With r²SCAN+rVV10//rev-vdW-DF2, we obtain for solid Zn4(OCH2tBu)4(Et)4 (crystal of discrete molecules packed in P42/n, 2 f.u. in the primitive cell) (remark: the same calculation in rev-vdW-DF2 missed its lab check on differences between like compounds; melting and decomposition are ignored; a very soft mode may overstate the entropy and pressure) a log10 VP (Pa, 225 °C) of 0.0. With rev-vdW-DF2, we obtain for solid Ga2(C5H10N)2(Me)4 (C5H10N has SMILES [NH-]C1CCCC1) (molecular crystal, space group P21, hypothetical packing copied from the Al analogue) (remark: this method missed its lab check on differences between like compounds; melting and decomposition are ignored; this method overstates metal-organics' vapor pressures, on average over tenfold; this functional's sublimation energies depend on the pseudopotentials) a log10 VP (Pa, 25 °C) of -2.7, a log10 VP (Pa, 75 °C) of 0.3, a log10 VP (Pa, 125 °C) of 2.5, a log10 VP (Pa, 175 °C) of 4.2 and a sublimation temperature T$_{sub}$ at a vapour pressure of 1 mmHg of 389 K.